Simulation summary

r2SCAN+rVV10 gives an O atom (in OH; bonded to H, and to C of the surface; donating an H bond to O) of reacted O3 (split into CH3O (with CH3 from the slab, with no bond to the surface) and O2 (on C and Si)) on amorphous SiO2 bearing 4.1 silicon-bound CH3 groups per square nanometer (coverage 0.69 per nm²) (remark: one small patch, and a learned potential made the glass; other products may be lower) an interatomic distance between bonded O and H atoms of 0.97 angstrom, a d(O–C_surf) of 1.37 angstrom, a length of the hydrogen bond donated to oxygen, measured between H and the acceptor of 2.12 angstrom and a height above the topmost non-hydrogen atom of the adsorbate-free surface of -1.1 angstrom.